{"formula": "splitting of chemisorbed SiFN(CH3)2 into adsorbed SiN(CH3)2 and a fluorine adatom on Si-terminated Mo5Si3(110)", "xc": "rev-vdW-DF2", "Si-F distance in the transition state (breaking bond) [Å]": 2.05, "magnitude of the transition state's imaginary frequency (rigid slab) [cm-1]": 86, "net Bader charge on the adsorbate in the transition state [e]": -0.53, "zero-point correction to the forward barrier [eV]": -0.03}